DFT results

activated complex through which MoO2I2 and SiCl4 exchange ligands in the gas phase to form MoO2ClI and SiCl3I, singlet pathway
functional: ωB97X-D3(BJ)
Mo···I separation in the bond undergoing cleavage: 2.73 angstrom
Mayer bond index of the breaking Mo···I bond: 0.76
Si···Cl separation in the bond undergoing cleavage: 2.28 angstrom
Mayer bond index of the breaking Si···Cl bond: 0.72
forming Mo–Cl bond length: 2.54 angstrom
Mayer bond order of the incipient Mo···Cl bond: 0.54